compound & case & functional & remark & result \\
\hline
one He atom on free-standing monolayer 1H-MoS2 with a vacancy of one Mo and all its six S neighbours & at the transition state for passing through & rev-vdW-DF2 on r2SCAN+rVV10 geometries & - & net spin moment 6 μ_B \\
an O vacancy near the interface of SiO2 on the polar faces of 4H-SiC (model 3) & 4.4 Å into the amorphous SiO2 from interface 2, the C face, (000-1), of 4H-SiC against SiO2, at a site bonded to 2 Si & DFT-HSE06 & one site in one model & total spin magnetization in charge state +2 0.00 μ_B; R_min(Si-Si) across the vacancy (charge +2) 4.07 angstrom \\
V_O with added N near the a-HfO2/a-SiO2 interface & 1.5 Å into the a-SiO2 from interface 1 & DFT-HSE06 & one site in one model & total spin magnetization in charge state 0 1 μ_B; shortest bond length of the N atom, to Si, charge state 0 1.774 angstrom; q_IAO(N), charge state 0 -0.78 e; Hirshfeld spin population of the most spin-polarized atom, N, charge state 0 0.65 μ_B \\
B-site Hf substitutional in a freestanding hexagonal BN sheet & - & DFT-HSE06 & such sites, shapes and spins missed their lab check & total spin magnetization for charge state -1 0.0 μ_B; Hf–N bond length to the nearest neighbor (q = -1) 2.01 angstrom; Bader charge of the Hf atom in charge state -1 1.14 e \\
one H atom on freestanding h-BN monolayer with a V_B defect having its 3 rim sites occupied by substitutional O & at its landing spot on the sheet & RPBE-D3(0) on r2SCAN+rVV10 geometries & - & net spin moment 1 μ_B \\
interstitial B near the a-HfO2/a-InGaZn4O7 interface & 1.3 Å into the amorphous InGaZn4O7 from interface 2, bonded to 4 O at charge +3 & DFT-HSE06 & one site in one model & total spin magnetization in charge state +3 0.00 μ_B; shortest bond length of the B atom, to O, charge state +3 1.415 angstrom; q_IAO(B), charge state +3 0.50 e \\
As_Al near the Al2O3/cation-terminated In0.5Ga0.5As(001) interface & 3.2 Å into the amorphous Al2O3 from interface 1, the upper cation-terminated (001) face of In0.5Ga0.5As against Al2O3, at a site bonded to 4 O & DFT-HSE06 & one site in one model & total spin magnetization in charge state +1 1 μ_B; shortest bond length of the As atom, to O, charge state +1 1.711 angstrom; q_IAO(As), charge state +1 1.65 e; Hirshfeld spin population of the most spin-polarized atom, O, charge state +1 0.31 μ_B \\
substitutional Fe on an In site near the amorphous HfO2/amorphous In3GaZn2O8 interface & 6-coordinated site (all O) in amorphous In3GaZn2O8, 0.7 Å away from interface 2 & DFT-HSE06 & one site in one model & total spin magnetization in charge state +1 4 μ_B; shortest bond length of the Fe atom, to O, charge state +1 1.753 angstrom; q_IAO(Fe), charge state +1 1.77 e; Hirshfeld spin population of the most spin-polarized atom, Fe, charge state +1 3.42 μ_B \\